We ran r2SCAN on the complex formed by an As vacancy defect and a Cu substitutional on Ga in cubic gallium arsenide (in the q = -1 charge state) (remark: the vacancy's electrons may be shared out unevenly) and found that its average partial charge from Bader analysis of 2 gallium atoms 2.8 Å away from the defect center is 0.45 e, its average partial charge from Bader analysis of 3 arsenic atoms 2.9 Å away from the defect center is -0.61 e, its net Bader charge of one gallium atom located 3.5 Å from the centre of the defect is 0.59 e, its average partial charge from Bader analysis of 2 arsenic atoms 4.0 Å away from the defect center is -0.64 e, its average partial charge from Bader analysis of 4 gallium atoms 4.1 Å away from the defect center is 0.66 e and its average partial charge from Bader analysis of 2 arsenic atoms 4.2 Å away from the defect center is -0.66 e.
We ran r2SCAN on Li on Ga's site next to Zr on Ga's site in beta-Ga2O3 [C2/m] (charge -1, on the Ga site with 6 O at 1.94 to 2.07 Å) and found that its net Bader charge of one gallium atom located 4.1 Å from the centre of the defect is 1.89 e and its net Bader charge of one gallium atom located 4.4 Å from the centre of the defect is 1.99 e.
We ran r2SCAN on the complex formed by an O substitutional on P and an O substitutional on P in zinc-blende gallium phosphide (in the q = +2 charge state) and found that its net Bader charge of one gallium atom located 1.2 Å from the centre of the defect is 1.23 e, its average partial charge from Bader analysis of 4 gallium atoms 2.7 Å away from the defect center is 1.00 e, its average partial charge from Bader analysis of 2 phosphorus atoms 3.1 Å away from the defect center is -0.80 e, its average partial charge from Bader analysis of 2 phosphorus atoms 3.4 Å away from the defect center is -0.80 e, its average partial charge from Bader analysis of 3 phosphorus atoms 4.2 Å away from the defect center is -0.80 e and its average partial charge from Bader analysis of 2 gallium atoms 4.6 Å away from the defect center is 0.78 e.
When a surface Ga atom (bonded to 3 N, and to N of the adsorbate; level with the adsorbate-free surface's top heavy atom) beside intact adsorbed SiMe3(NMe2) on bare GaN(10-10) surface (1.01 nm⁻² coverage) is calculated with r2SCAN on r2SCAN+rVV10 geometries (remark: at best metastable, as a reacted form is lower), the net Bader charge of the gallium atom in the ground state is 1.61 e and the Bader atomic charge q(Ga) in the core-hole final state, hole charge counted is 1.91 e.